First-principles data

At the DFT (LDA) level, a (001) film of Ag-Zn-Ga compound Ag8Zn2Ga (about 12 Å thick (on the ordered crystal's own axes), with Mg for the outermost Ag) shows a density of states within about 0.2 eV of the Fermi level of 0.300 states/eV per atom.
According to PBEsol+SOC, the Hf-Mn-Ir compound Hf3MnIr2 in No. 123 has a density of states within about 0.2 eV of the Fermi level of 0.458 states/eV per atom.
According to hybrid DFT (HSE06), the (110) surface plane of Zr-Ru-Co compound Zr5RuCo4 in No. 123 (6.7 Å film) has a density of states within about 0.2 eV of the Fermi level of 0.450 states/eV per atom, a spin polarisation near the Fermi level of 1.83 % and a largest spin moment on one atom of 1.812 μB.
At the r²SCAN+rVV10 level, the (010) surface plane of Co-Pt-Ni compound CoPt2Ni3 in No. 8 (6.6 Å film) shows a density of states within about 0.2 eV of the Fermi level of 0.778 states/eV per atom and a largest spin moment on one atom of 2.222 μB.
According to DFT (r2SCAN), the (100) surface of MgIrZn2 in I-4m2 (7.5 Å film) (remark: doubtful) has a density of states within about 0.2 eV of the Fermi level of 0.528 states/eV per atom.
At the DFT (PBEsol) level, the (11-20) surface plane of BaLaZn2Si2 (barium lanthanum zinc silicide) in No. 164 (4.2 Å film) shows a density of states within about 0.2 eV of the Fermi level of 0.899 states/eV per atom.
According to DFT (r2SCAN), the (100) surface plane of Ta-Co-Al compound TaCo2Al5 in No. 139 (9.7 Å film) has a density of states within about 0.2 eV of the Fermi level of 0.372 states/eV per atom, a spin polarisation near the Fermi level of -8.93 % and a largest spin moment on one atom of 1.368 μB.
According to r²SCAN+SOC, the (100) surface of YScSb in P4/nmm (8.6 Å film) has a density of states within about 0.2 eV of the Fermi level of 1.136 states/eV per atom.
At the hybrid DFT (HSE06) level, the (11-20) surface plane of Hf3NbC2Si2 in No. 156 (6.4 Å film) shows a density of states within about 0.2 eV of the Fermi level of 0.410 states/eV per atom.
At the DFT (r2SCAN) level, the (10-10) surface plane of NiAs-type NiPo (10.8 Å film) shows a density of states within about 0.2 eV of the Fermi level of 0.575 states/eV per atom.
At the DFT (PBEsol) level, the Sc-Cu-Sn compound Sc2Cu2Sn in No. 127 shows a density of states within about 0.2 eV of the Fermi level of 0.475 states/eV per atom.
At the r²SCAN+D3(BJ) level, the (001) surface plane of V3B3C in No. 63 (7.4 Å film) shows a density of states within about 0.2 eV of the Fermi level of 0.510 states/eV per atom.